Na₂Pd(SeO₄)₂ (space group P1̄); DFT-HSE06; theoretical least direct gap 3.78 eV; theoretical band gap with spin-orbit coupling 3.74 eV
CaLaFeVO₆ (space group P1); DFT-HSE06; theoretical least direct gap 2.63 eV
Ca3(PO4)2 (space group P21/c); DFT-HSE06; theoretical least direct gap 6.36 eV; theoretical band gap with spin-orbit coupling 6.36 eV
K₃Mg₂US₆ (space group C2/m); DFT-HSE06; theoretical least direct gap 2.94 eV
Sr2AcPaO6 (space group P21/c); DFT-HSE06; theoretical least direct gap 5.47 eV; theoretical band gap with spin-orbit coupling 4.87 eV; theoretical least direct gap with spin-orbit coupling 5.01 eV
Ba₃SnTa₂O₉ (space group P3̄m1); DFT-r2SCAN; theoretical least direct gap 1.87 eV; theoretical band gap with spin-orbit coupling 1.78 eV
KVBr₃ (space group P6₃/mmc); DFT-HSE06; theoretical least direct gap 4.07 eV
C₉H₁₀N₂ (space group P2₁); DFT-HSE06; theoretical least direct gap 5.12 eV; theoretical band gap with spin-orbit coupling 4.96 eV
Ag₄GeTe₃ (space group Cc); DFT-HSE06; theoretical least direct gap 0.69 eV; theoretical band gap with spin-orbit coupling 0.47 eV; theoretical least direct gap with spin-orbit coupling 0.60 eV
Ra₂PoBr₂ (space group P3̄m1); DFT-HSE06; theoretical least direct gap 3.13 eV; theoretical band gap with spin-orbit coupling 2.45 eV; theoretical least direct gap with spin-orbit coupling 2.45 eV
C₁₆H₁₄O₆Zn (space group P2₁); DFT-HSE06; theoretical least direct gap 3.51 eV; theoretical band gap with spin-orbit coupling 3.50 eV
Rb₂SrCr₂O₈ (space group R3̄m); DFT-HSE06; theoretical least direct gap 4.54 eV; theoretical band gap with spin-orbit coupling 4.37 eV
Sr₂BiGaO₆ (space group I4/m); DFT-r2SCAN; theoretical least direct gap 1.00 eV; theoretical band gap with spin-orbit coupling 1.02 eV
K₄BaGe₃O₉ (space group C2); DFT-HSE06; theoretical least direct gap 5.15 eV; theoretical band gap with spin-orbit coupling 5.13 eV
C₄H₆S₃ (space group P2₁/c); DFT-HSE06; theoretical least direct gap 3.38 eV; theoretical band gap with spin-orbit coupling 3.33 eV
brownmillerite Ca₂Cr₂O₅; DFT-HSE06; theoretical least direct gap 2.48 eV
Tl₂PbI₂Cl₂ (space group I4/mmm); DFT-HSE06; theoretical least direct gap 2.98 eV; theoretical band gap with spin-orbit coupling 2.02 eV; theoretical least direct gap with spin-orbit coupling 2.02 eV
Ag₃Al₂F₉ (space group R3̄c); DFT-HSE06; theoretical least direct gap 4.54 eV; theoretical band gap with spin-orbit coupling 4.32 eV; theoretical least direct gap with spin-orbit coupling 4.36 eV
BiUS₄ (space group P2/m); DFT-HSE06; theoretical least direct gap 2.20 eV
TlGaSb2O8 (space group Cmmm); DFT-r2SCAN; theoretical least direct gap 1.05 eV; theoretical band gap with spin-orbit coupling 1.06 eV
La4CoO8 (space group Cmmm); DFT-HSE06; theoretical least direct gap 2.51 eV
KYVBr₆ (space group P3̄1c); DFT-HSE06; theoretical least direct gap 4.10 eV
Ni₃FeSe₄ (space group P4̄3m); DFT-HSE06; theoretical least direct gap 0.17 eV
C₂₂H₁₈CuN₁₀O₁₄S₄ (space group P1̄); r2SCAN+rVV10; theoretical least direct gap 1.52 eV
C₁₆H₂₈N₂O₁₀PtS₄ (space group P1̄); DFT-HSE06; theoretical least direct gap 2.26 eV; theoretical band gap with spin-orbit coupling 2.01 eV; theoretical least direct gap with spin-orbit coupling 2.10 eV
In₅GaS₇ (space group P2₁/m); DFT-HSE06; theoretical least direct gap 1.12 eV; theoretical band gap with spin-orbit coupling 1.12 eV
Na2CuMnF8 (space group C2/m); r2SCAN+U; theoretical least direct gap 1.82 eV
LiSbS2 (space group R-3); DFT-HSE06; theoretical least direct gap 2.35 eV; theoretical band gap with spin-orbit coupling 1.92 eV; theoretical least direct gap with spin-orbit coupling 2.34 eV
Ca₄Sb₆O₁₉ (space group I23); DFT-HSE06; theoretical least direct gap 4.24 eV; theoretical band gap with spin-orbit coupling 4.22 eV; theoretical least direct gap with spin-orbit coupling 4.24 eV
K2CdHfSe4 (space group P2/m); DFT-HSE06; theoretical least direct gap 1.55 eV; theoretical band gap with spin-orbit coupling 1.43 eV; theoretical least direct gap with spin-orbit coupling 1.55 eV
NaSn(CO3)(PO4) (space group P21/m); DFT-HSE06; theoretical least direct gap 5.45 eV; theoretical band gap with spin-orbit coupling 5.39 eV; theoretical least direct gap with spin-orbit coupling 5.46 eV
Ca₂Mg₂PuN₄ (space group C2/m); DFT-HSE06; theoretical least direct gap 1.61 eV